Formula	Symmetry	Case	Functional	Remark	Result
Ti3MoC4	R-3m	-	r²SCAN	-	cell volume per atom 10.2 A^3/atom
ordered Mg0.5Hg0.5Te(10-14) surface	R3m	terminated by half a layer of MgHg over 2 Te	r²SCAN+rVV10	-	average surface energy 0.39 J/m²; mean direction-averaged surface stress (tensile positive) 0.0 N/m
YCuSe2	C2/m	Cu self-interstitial (Cu_i)	HSE	-	(+/0) thermodynamic transition level above the valence band edge 1.91 eV; (+/0) thermodynamic transition level below the conduction band edge 0.06 eV
bridgmanite (magnesium metasilicate)	-	H interstitial defect (H_i)	HSE	-	(+/−) thermodynamic transition level above the valence band edge 6.00 eV; (+/−) thermodynamic transition level below the conduction band edge 1.94 eV
CsTmZnSe3	Cmcm	Tm antisite on the Cs site (Tm_Cs)	HSE	4f levels left out	(2+/+) thermodynamic transition level above the valence band edge 2.30 eV; (2+/+) thermodynamic transition level below the conduction band edge 0.77 eV; (+/−) thermodynamic transition level above the valence band edge 2.38 eV; (+/−) thermodynamic transition level below the conduction band edge 0.69 eV; (−/2−) thermodynamic transition level above the valence band edge 2.83 eV; (−/2−) thermodynamic transition level below the conduction band edge 0.24 eV
vanadium(V) oxide	Cc	Ti on the vanadium site (Ti_V), lattice site 4a (0.2 0.27 0.71), growth environment most favourable for its incorporation	r²SCAN with HSE06 band edges	-	formation energy for EF in the middle of the band gap 1.81 eV
strontium yttrium ruthenate(10-1) surface	P21/c	terminated by O over O and O, from the bulk band edges	HSE	-	electron affinity 3.93 eV
BaAl2Ge2(001) surface	I4/mmm	terminated by half a layer of Ba over Ge	r²SCAN	-	specific surface energy 0.53 J/m²
Fr3Lu(PO4)2	P-3m1	Hf on the Lu site (Hf_Lu)	HSE	further charges may be stable	(+/0) thermodynamic transition level above the valence band edge 5.42 eV; (+/0) thermodynamic transition level below the conduction band edge 0.66 eV
Pb2(HF2)(PF6)F2(10-1) surface	P-1	terminated by 2 F over F	r²SCAN+rVV10	-	specific surface energy 0.31 J/m²
BaSn2O3(010) surface	C2/c	terminated by Ba over O, from the bulk band edges	HSE	-	electron affinity 0.41 eV
zinc-blende Ge0.5Si0.5	F-43m	Ga on the Si site (Ga_Si), growth conditions giving the lowest defect formation energy	r²SCAN with HSE06 band edges	-	formation energy for EF in the middle of the band gap 0.00 eV
Gd2Si2O7	Pnma	(210) surface, ending in O over O, from the bulk band edges	r²SCAN	-	VBM depth below vacuum 7.88 eV
AlWO4	C2/m	F on O's site, site 8j at 0.15 0.25 0.3, in the growth that favours it most	r²SCAN with HSE06 band edges	further charges may be stable	formation energy at the VBM for charge state +1 -1.22 eV; formation energy at the VBM for charge state 0 0.37 eV
GaSe2	P1	Cl on Se's site, site 1a at 0.5 0.89 0.24, in the growth that favours it most	r²SCAN+rVV10 with HSE06 band edges	-	formation energy at the VBM for charge state +1 0.34 eV; formation energy at the VBM for charge state 0 1.38 eV; formation energy at the VBM for charge state -1 1.95 eV
stannite Cu2HgGeS4	-	neutral vacancy on the S sublattice (V_S), S-rich chemical potentials	r²SCAN	-	E_f (unrelaxed) 2.92 eV; total magnetic moment change ΔM 0.0 Bohr magnetons
BaPd(SO4)2	C2/m	vacancy on the Ba sublattice (V_Ba), growth conditions giving the lowest defect formation energy	r²SCAN with HSE06 band edges	further charges may be stable	formation energy for EF in the middle of the band gap 0.86 eV
K<sub>4</sub>ZnAs<sub>2</sub>	R-3m, No. 166	potassium-on-zinc antisite	r²SCAN+rVV10 with HSE06 band edges	-	(2+/+) thermodynamic transition level above the valence band edge 0.45 eV; (2+/+) thermodynamic transition level below the conduction band edge 0.98 eV; (+/0) thermodynamic transition level above the valence band edge 1.09 eV; (+/0) thermodynamic transition level below the conduction band edge 0.34 eV
BaPtGa2(001) surface	Cmcm	terminated by Ga over BaPt	r²SCAN	-	work function φ 3.36 eV
ordered Mg0.25Cd0.25Zn0.5S(102) surface	I-42m	terminated by MgCdZn2S4 over MgCdZn2S4, from the bulk band edges	r²SCAN	-	VBM depth below vacuum 6.43 eV
reidite (zirconium silicate)	I41/a	Al on the Zr site (Al_Zr)	DD-RSH-CAM	-	(+/0) thermodynamic transition level above the valence band edge 1.64 eV; (+/0) thermodynamic transition level below the conduction band edge 5.67 eV; (0/−) thermodynamic transition level above the valence band edge 2.02 eV; (0/−) thermodynamic transition level below the conduction band edge 5.29 eV
lithium metaarsenate(110) surface	C2/c	terminated by O (out of AsO2) over AsO (out of AsO2) and O, from the bulk band edges	HSE	-	electron affinity 5.69 eV
Co8Zn(100) surface	I4/mmm	terminated by Co2Zn over 3 Co and, on the other side, terminated by 3 Co over 3 Co	r²SCAN	-	average surface energy 2.44 J/m²; mean direction-averaged surface stress (tensile positive) 1.6 N/m
LaCuIn	P-62m	neutral vacancy on the Cu sublattice (V_Cu), 2d site at (1/3, 2/3, 0.5), Cu-rich limit	r²SCAN	-	E_f (unrelaxed) 0.48 eV